Simulation summary

Ba₃Ca₄ (space group I4/mmm, no. 139) | PET-MAD-S 1.6 (machine-learned potential) (remark: doubtful: it relaxed to a cell whose proportions differ from the given one's by over 8%) | formation energy from the elements 0.03 eV atom⁻¹
HfTa2Ge2 (space group P4/mbm) | r2SCAN meta-GGA | formation energy from the elements -0.47 eV atom⁻¹
TiBr₂Cl (space group Ama2, no. 40) | DFT-LDA (remark: doubtful: it includes the strain energy of another functional's geometry) | formation energy from the elements -1.67 eV atom⁻¹
BaAlGa₃O₇ (space group P6₃, no. 173) | MACE-MPA-0 (machine-learned potential) | formation energy from the elements -2.47 eV atom⁻¹
TaSe₂ (space group R3̄m, no. 166) | rVV10 | formation energy from the elements -0.71 eV atom⁻¹
SrGe₂P₂ (space group R3̄m, no. 166) | DFT-LDA (remark: doubtful: it includes the strain energy of another functional's geometry) | formation energy from the elements -0.47 eV atom⁻¹
ZnHg₇Se₂Te₄S₂ (space group P1, no. 1) | DFT (PBEsol) | formation energy from the elements -0.18 eV atom⁻¹
FeCu₈ (space group I4/mmm, no. 139) | vdW-DF2 (remark: not the ground state; doubtful: it includes the strain energy of another functional's geometry) | formation energy from the elements 0.17 eV atom⁻¹
ScSbSe₂S (space group Pm, no. 6) | rVV10 | formation energy from the elements -1.03 eV atom⁻¹
LaPS (space group Pnma, no. 62) | PET-OMAD-S+D3(BJ) (machine-learned potential) | formation energy from the elements -1.64 eV atom⁻¹
Hf2AsP (space group P63/mmc) | SCAN+rVV10 (remark: doubtful: it includes the strain energy of another functional's geometry) | formation energy from the elements -1.30 eV atom⁻¹
CaY₂InN (space group P4/mmm, no. 123) | PET-OMAD-S (machine-learned potential) | formation energy from the elements -1.04 eV atom⁻¹
HfPo (space group P63/mmc) | r2SCAN+SOC (remark: doubtful: it includes the strain energy of another functional's geometry) | formation energy from the elements -0.05 eV atom⁻¹
Ga₃PAsSb (space group Cm, no. 8) | DFT-LDA | formation energy from the elements -0.23 eV atom⁻¹
LuSc5Hf2N8 (space group Immm) | PET-OMat-S (machine-learned potential) | formation energy from the elements -1.99 eV atom⁻¹
In₆GaSn₂ (space group C2/m, no. 12) | DFT-LDA | formation energy from the elements 0.04 eV atom⁻¹